amorphous multicomponent oxide with In, Ga and Zn cations in a mole ratio of 1:1:2, O atom (bonded to 1 Ga and 2 Zn; 2.35 Å from the defect) at an O vacancy holding two H (charge +2; as one H on metal and a hydroxyl; the missing O was bonded to 1 Ga and 2 Zn; nearest metals Ga at 1.9 Å, Zn at 2.0 Å, Zn at 2.5 Å, Ga at 3.3 Å and Zn at 3.4 Å) by HSE06 on r2SCAN geometries (remark: such values missed their lab check; a learned potential made the glass) -> quadrupole coupling C_Q of ¹⁷O 4.61 MHz
elementary step SiH3Cl* → SiH2Cl* + H* on Mo3Si(110) (Si termination) with PF3 pre-adsorbed at 3.7 per nm², 1.35 nm² cell by harmonic transition-state theory on RPBE//rev-vdW-DF2 (remark: the layer rearranges into a higher form than its reference, and a lower one may exist; the reactant is unbound in this method, so this means little) -> log10 of the forward rate constant in s⁻¹ (200 °C) 10.8, log10 of the forward rate constant in s⁻¹ (300 °C) 11.2, log10 of the forward rate constant in s⁻¹ (400 °C) 11.6
layered hexagonal (held flat) GaN with Be on 8.33% of the cation sites and Sn on 8.33% of the cation sites, stress-free, one quasi-random Ga40Be4Sn4N48 cell by r2SCAN+rVV10 (remark: not checked against measurements) -> energy relative to the wurtzite phase 426.8 meV per formula unit
SiCl4* on CsCl-structured RuSi(110), Ru/Si-terminated, precovered with 14.4 Si nm⁻², 0.97 nm² cell by RPBE//rev-vdW-DF2 (remark: the same calculation in rev-vdW-DF2 missed its lab check on clean surfaces) -> adsorption energy (negative if bound) 0.23 eV, change in adsorption energy from the clean surface (positive if weaker) -0.18 eV
alpha-aluminum oxide [R-3c], C at the O position paired with an O-site vacancy, net spin 0 μB at charge +2 and 1 μB at charge +1, in a metastable form at charge +1 by HSE06 (remark: it has rearranged away from the named sites; a lower electronic state was found; the carrier changes its orbital on the way; from an extrapolated curve; such barriers missed their lab check, and real ones can be far lower) -> classical capture barrier from the configuration-coordinate curves (hole capture at charge +1) 0.35 eV
amorphous In-Zn mixed oxide with a molar In-to-Zn ratio of 1:1, O atom (bonded to 1 In and 2 Zn; to 2 In and 2 Zn without the defect; 2.78 Å from the defect) at interstitial H (charge -1; as a hydroxyl; nearest metals Zn at 2.5 Å, Zn at 2.5 Å, In at 2.6 Å, In at 2.9 Å and In at 3.1 Å) by LAK on r2SCAN geometries (remark: such values missed their lab check; a learned potential made the glass; it may ionize in a larger cell; metals trap two of the electrons, and in HSE06 such forms are almost never as stable as charge +1; includes a lasting rearrangement of the glass) -> quadrupole coupling C_Q of ¹⁷O 3.40 MHz
h-boron nitride [P63/mmc], O at the N position, net spin 0 μB at charge +1 and 1 μB at charge 0 by HISS (remark: the carrier changes its orbital on the way; such barriers missed their lab check, and real ones can be far lower) -> classical capture barrier from the configuration-coordinate curves (hole capture at charge 0) 2.38 eV
N-on-O substitutional defect near the amorphous Al2O3/amorphous InGa3Zn2O8 heterointerface, 0.7 Å into the amorphous Al2O3 from interface 1, at a site bonded to 3 Al by TASK (remark: one site in one model; the glass itself may hold the carrier; includes a wider rearrangement of the stack; not converged with the cell's size; an unsure charge correction; the same calculation in HSE06 missed its lab check) -> transition level above valence band of amorphous InGa3Zn2O8 (+5/+4) 0.50 eV, transition level above valence band of amorphous InGa3Zn2O8 (+4/+1) 0.19 eV
gallium(III) arsenide (GaAs) [F-43m], Zn_i at the As core of the Lomer edge dislocation, Burgers vector 1/2⟨110⟩, line along ⟨110⟩, glide plane (001), core structure: 5/7 ring, one defect per 16.0 Å of line by r²SCAN (remark: this method missed its lab check in Si; may be much too strong, as the cell's other dislocations add to the shear; the clean dislocation would itself be charged; the crystal between the cell's cores is strongly sheared) -> binding energy to the dislocation (positive if they attract, Fermi level 47% of the way up the gap, charge 0 at the core and +2 in the bulk) 1.21 eV
vacuum-separated Hf0.5Zr0.5O2 (001) slab containing 6 cation layers and constructed from the monoclinic structure (space group P21/c), Hf and Zr in alternate planes, 2×1 cell, bare, doped with 2 N for O and 1 O vacancy per 53 Å² cell, dopants in the outermost cation layer at the face with the lower vacuum level before doping by one-shot HSE06 on r2SCAN+rVV10 orbitals and geometries (remark: the same calculation in r2SCAN+rVV10 missed its lab check; the doped film is only metastable with the dopants in the middle) -> segregation energy from the film's middle (negative if favorable) -0.675 eV per N
amorphous multicomponent oxide with In, Ga and Zn cations in a mole ratio of 2:1:2, O atom (bonded to 1 In, 1 Ga and 2 Zn; 3.87 Å from the defect) at an O vacancy holding one H (charge -1; as H on metal; the missing O was bonded to 1 In, 1 Ga and 1 Zn; nearest metals Ga at 1.8 Å, Zn at 1.9 Å, Zn at 2.5 Å, In at 2.7 Å and Ga at 3.6 Å) by r²SCAN (remark: such values missed their lab check; a learned potential made the glass; it may ionize in a larger cell; metals trap two of the electrons, and in HSE06 such forms are almost never as stable as charge +1) -> quadrupole coupling C_Q of ¹⁷O 1.57 MHz, field-gradient asymmetry η 0.69
W [Pm-3n], Cl migration by the interstitial mechanism, at the highest saddle for diffusion in three dimensions, Cl next to 5 W by r²SCAN -> Bader charge of Cl -1.01 e, Bader volume of Cl 12.7 Å³
rutile stannic oxide [P42/mnm], F at the O position paired with Zn at the Sn position, charge 0, spin 1/2, about Cs symmetry, nucleus: Sn with 6 O at 2.06 to 2.07 Å, 4.81 Å from the atom with the most spin, mean of 2 alike by DD-PBE0 on HSE06 geometries (remark: the isotropic part lacks core polarization) -> isotropic ¹¹⁹Sn hyperfine coupling a 11.9 MHz, axial ¹¹⁹Sn hyperfine coupling b (A∥ = a + 2b) -0.81 MHz
Au(100) surface carrying 8.9 adsorbed chlorine atoms per nm², with no termination before adsorption, reaction 1/2 Cl2(g) → Cl(surface), 1.34 nm² cell by r2SCAN+rVV10 (remark: this method missed its lab check; a rebuilt layer, which a real surface needn't reach) -> mean reaction energy (from zero up to this coverage) -1.17 eV, mean reaction energy (from 5.9 per nm² up to this coverage) -0.53 eV
aqueous-phase scission of the germanium–selenium bond in GeH2(OH)-SeGeH3 (a molecular model for GeSe) by H3PO4, 3 further explicit waters, etchant at 1 mol/L, direct path with no adduct by PBE0-D3(BJ)/SMD//B3LYP-D4 (remark: this method missed its lab check; rough, as its top isn't a saddle) -> Gibbs energy barrier at 25 °C (largest rise from the reactants or any minimum reached first) 77.5 kJ/mol, log10 of the Eyring rate per bond in s⁻¹ (25 °C, 1 mol/L of etchant) -0.8
cubic yttria, Hf at the Y position paired with Si at the Y position, charge 0, C1 symmetry, local vibrational mode: the highest of 3 by r²SCAN (remark: its lab check passed, but had no case like this) -> harmonic wavenumber 758 cm-1, harmonic wavenumber (³⁰Si in place of ²⁸Si at the defect's Si) 748 cm-1, harmonic wavenumber (¹⁸O in place of ¹⁶O at an O 1.70 Å from the defect's Si) 745 cm-1
a-Ta2O5, reaction Ta-O + CH3OH → Ta-OCH3 + H-O of one molecule with one Ta-O bond, at one 1.97 Å bond picked for a low transition state and for a low product, with the attacked Ta bonded to 6 O, and the leaving O to 2 Ta at an angle of 171° to the bond by PBE0-D3(BJ) on r2SCAN+rVV10 geometries (remark: a learned potential made the glass) -> calculated gap of the cell at Γ (before the molecule comes) 5.48 eV, calculated gap of the cell at Γ (with the molecule beside it, before it reacts) 5.49 eV
cubic diamond (carbon), substitutional Ge impurity paired with a native C interstitial, charge -1, spin 1/2, about Cs symmetry, nucleus: C with 3 C at 1.40 to 1.44 Å and 1 Ge at 1.81 Å, 1.4 Å from the atom with the most spin by r2SCAN on HSE06 geometries -> net spin on the atom (in its Voronoi cell) -0.006 electrons
Br-passivated 2×1 Si(100) surface with each dimer atom capped by a single Br, one impact of a neutral 25 eV F atom, incident along the normal, on a line that passes 0.93 Å from Br 2.1 Å above the top and 0.70 Å from Si at the top, slab at 0 K, depths below the host's highest atom, negative above it by r2SCAN molecular dynamics (remark: one trajectory, not a mean) -> kinetic energy of the slab (at 26.1 fs) 5.12 eV, kinetic energy of the slab (at 30.4 fs) 5.11 eV, kinetic energy of the slab (at 44.7 fs) 8.03 eV, kinetic energy of the slab (at 68.4 fs) 17.45 eV, kinetic energy of the slab (at 160 fs) 6.49 eV, kinetic energy of the slab (at 363.5 fs) 8.79 eV
gas-phase protolysis SiH3N(CH3)2 + CH3CH(CH3)OH → SiH2(N(CH3)2)(OCH(CH3)2) + H2 by CCSD(T)//ωB97X-D3(BJ) (remark: the same calculation in ωB97M-V missed its lab check on activation energies) -> activation enthalpy at 298 K (from separated reactants, singlet path) 112.9 kJ/mol
reaction W(CH3)6* → W(CH3)5* + CH3* on Si-terminated tetragonal WSi2(112) precovered with 4.8 CH3 per nm², 1.24 nm² cell by rev-vdW-DF2 (remark: the layer rearranges into a higher form than its reference, and a lower one may exist) -> W-C distance in the transition state (breaking bond) 2.37 Å, magnitude of the transition state's imaginary frequency (rigid slab) 412 cm-1, net Bader charge on the adsorbate in the transition state -0.08 e, zero-point correction to the forward barrier -0.04 eV
BCl3 on an otherwise clean Cu(110) surface, coverage 0.93 per nm², intact by r2SCAN+rVV10 (remark: this method missed its lab check) -> adsorption energy (negative if bound) -1.39 eV
bromine-terminated Si(001)-2×1 surface, neutral N atom on Si's site, 2.36 nm² cell by RPBE//r2SCAN+rVV10 (remark: r2SCAN+rVV10 missed its lab check; includes a rearrangement of the surface; other bonds change too; the dopant has lost some of that site's bonds) -> segregation energy from the ninth atomic layer to the top atomic layer (negative if favourable) -0.63 eV
a free-standing (110) film of 4 cation layers cut from rutile (P42/mnm) TiO2, 2×1 cell, with 1 × (O replaced by 2 Cl) on each face per 38 Å² cell by one-shot HSE06 on r2SCAN+rVV10 orbitals and geometries (remark: not checked against measurements) -> surface energy (mean of both faces, relative to the crystal and free HCl and H2O at 0 K) 0.24 J/m2, energy change from the bare film (per O replaced by 2 Cl, taking up HCl and giving off H2O, negative if favorable) -0.520 eV, change in ionisation energy from the bare film (from the bulk band edge, mean of both faces) 0.65 eV
surface reaction SiHCl2_ads → SiCl2_ads + H_ads on single-crystal Rh(100) by rev-vdW-DF2 (remark: not checked against measurements) -> reaction energy (each species adsorbed separately) -0.77 eV
germanium (Ge), C–vacancy pair, at the measured lattice, charge -1, spin 1/2, about Cs symmetry, nucleus: Ge with 4 Ge at 2.44 to 2.45 Å, 6.43 Å from the atom with the most spin by r2SCAN on HSE06 geometries (remark: sensitive to the k-mesh) -> net spin on the atom (in its Voronoi cell) 0.010 electrons
amorphous In-Ga-Zn oxide (In:Ga:Zn = 1:4:1), O atom (bonded to 1 In, 1 Ga and 1 Zn; 3.39 Å from the defect) at an O vacancy holding one H (charge +1; as H on metal; the missing O was bonded to 3 Ga; nearest metals Ga at 1.8 Å, Ga at 2.0 Å, Ga at 2.5 Å, Ga at 3.4 Å and In at 3.6 Å) by HSE06 on r2SCAN geometries (remark: such values missed their lab check; a learned potential made the glass) -> quadrupole coupling C_Q of ¹⁷O 5.53 MHz
one Sr atom on an ideal, vacancy-free GaSe ML membrane (freestanding) by HSE06+rVV10 on r2SCAN+rVV10 geometries (remark: not checked against measurements) -> barrier to pass through the sheet from where it lands 2.07 eV
interstitial O in amorphous In-Ga-Zn-O with an In:Ga:Zn atomic ratio of 1:2:1, at a site where it rests at charge 0 as a peroxide ion, with O bonded to In at 2.11 Å, In at 2.21 Å, and O bonded to Zn at 2.03 Å, Zn at 2.21 Å, In at 2.25 Å by HISS (remark: a learned potential made the glass; not checked against measurements, and a related check on crystals missed; a single hole may be bound too weakly; one site in one model) -> effective correlation energy U -1.67 eV
Nb/Ti(0001) (single adatom, B step, triangular microfacet) by transition-state theory on r2SCAN+rVV10 with PBEsol's prefactor (remark: this method missed its lab check on barriers; the adatom is metastable, as it's lower once it enters or rearranges the surface; the prefactor is assumed, and may be tenfold off) -> rate per path of descending the step by exchange (25 °C) 1.6e+07 s⁻¹, rate per path of descending the step by exchange (100 °C) 1.8e+08 s⁻¹, rate per path of descending the step by exchange (250 °C) 2.8e+09 s⁻¹, rate per path of descending the step by exchange (400 °C) 1.3e+10 s⁻¹
2H-WSe2 (P63/mmc) with a substitutional Cl_Se density of 5.0×10²⁰ cm⁻³ (1.56% of the Se sublattice), bulk layered crystal, periodic array of neutral dopants, at the undoped r2SCAN+rVV10 lattice, no spin-orbit coupling by r2SCAN on r2SCAN+rVV10 geometries (remark: not checked against measurements) -> Fermi level above the conduction band edge (undoped host with as many electrons in jellium) 0.133 eV
aluminum nitride (AlN), Ca at the Al position paired with Sc at the Al position, charge +1, spin 1, about Cs symmetry, nucleus: Sc with 4 N at 2.02 to 2.08 Å, part of the defect, 4.7 Å from the atom with the most spin by HSE06 (remark: transition-metal guests' couplings missed their lab check) -> principal ⁴⁵Sc hyperfine value (smallest in size) 0.08 MHz, principal ⁴⁵Sc hyperfine value (middle in size) -0.15 MHz, principal ⁴⁵Sc hyperfine value (largest in size) -0.34 MHz, core-polarization part of the isotropic ⁴⁵Sc hyperfine coupling -0.01 MHz